Simulation summary

Cd2Sn2PSb3 (space group C2)
functional: PET-OMAD-S (machine-learned potential)
ΔEf: 0.0 eV atom⁻¹

Sr5Au2O8 (space group I4/mmm)
functional: HSE06
remark: doubtful: two programs disagree under PBEsol
ΔEf: -2.0 eV atom⁻¹

SrMnTeO6 (space group P312)
functional: BEEF-vdW
remark: doubtful: it includes the strain energy of another functional's geometry
ΔEf: -1.9 eV atom⁻¹

SnSi (space group P2_1)
functional: mBEEF
remark: doubtful: it includes the strain energy of another functional's geometry
ΔEf: 0.3 eV atom⁻¹